Calculated properties

A Sb_{N} center in AlN (aluminum nitride) (charge +1, spin 1/2, about C3v symmetry, nucleus: Al with 3 N at 1.86 to 1.87 Å and 1 Sb at 2.39 Å, 2.39 Å from the atom with the most spin, mean of 3 alike) was studied in hybrid DFT (HSE06) (remark: the isotropic part lacks core polarization), where its isotropic hyperfine parameter a for ²⁷Al equals -7.30 MHz and its b(²⁷Al) = (A_∥ − A_iso)/2 equals 1.89 MHz.